First-principles data

## AlBN2 [Pc], +0.5% uniaxial strain along [001]
rev-vdW-DF2 results
energy relative to the unstrained structure: 0.340 meV/atom
tension-positive uniaxial stress: 2.453 GPa

## yttrium scandium indium nitride YScIn2N4 [R3m, No. 160], -1% strain applied along the [0001] axis
DFT-PBEsol results
energy relative to the unstrained structure: 1.214 meV/atom
tension-positive uniaxial stress: -3.004 GPa

## TiNiGe [Pnma], -1% uniaxial strain along [010]
DFT-PBEsol results
energy relative to the unstrained structure: 0.781 meV/atom
tension-positive uniaxial stress: -1.782 GPa

## HgCd5Se4Te2 [P3m1, No. 156], +4.5% axial strain along [11-20] at fixed cross-section
rev-vdW-DF2 results
energy relative to the unstrained structure: 10.90 meV/atom
tension-positive uniaxial stress: 2.370 GPa

## AlP [P42/mnm], +1.5% uniaxial strain along [001]
DFT-PBEsol results
energy relative to the unstrained structure: 1.775 meV/atom
tension-positive uniaxial stress: 1.782 GPa

## GaAl2N3 [Imm2], +2% biaxial strain in the (001) plane
DFT-PBEsol results
energy relative to the unstrained structure: 6.678 meV/atom
avg. in-plane stress (+ = tension): 4.921 GPa

## Sr4As2ClBr [P2/m], +2% biaxial strain in the (100) plane
PET-MAD-S 1.6 (machine-learned potential) results
energy relative to the unstrained structure: 5.836 meV/atom
avg. in-plane stress (+ = tension): 1.460 GPa

## Ca4RbKCs2Sb4 [I4mm, No. 107], -1% strain applied along the [100] axis
DFT (LDA) results
energy relative to the unstrained structure: 0.416 meV/atom
tension-positive uniaxial stress: -0.341 GPa